DFT results

| compound | symmetry | case | theory | remark | result |
|---|---|---|---|---|---|
| TaB2 | P6/mmm, hexagonal | interstitial Na (Na_i) diffusion | DFT (r2SCAN) | - | magnetic moment of the sodium atom in the minimum-energy configuration 0 μ_B; defect relaxation volume in the ground state 23.7 Å³; d_min(Na-B) in the lowest-energy configuration 2.06 Å; d_min(Na-Ta) in the lowest-energy configuration 2.60 Å |
| Ti | P63/mmc, hexagonal | Na diffusion by exchange with a vacancy, on Ti's site, paired with a vacancy of Ti | DFT (r2SCAN) | a structure wasn't relaxed in its final electronic state | Na magnetic moment at the saddle point 0.02 μ_B; relaxation volume at the saddle point -0.8 Å³; closest Na-Ti contact in the saddle-point configuration 2.86 Å |
| Ta2C | P-3m1 | Na migration by the vacancy mechanism, on Ta's site, paired with a vacancy of Ta | DFT (r2SCAN) | - | Na magnetic moment at the saddle point 0 μ_B; relaxation volume at the saddle point -0.1 Å³; closest Na-C contact in the saddle-point configuration 2.33 Å; closest Na-Ta contact in the saddle-point configuration 2.83 Å |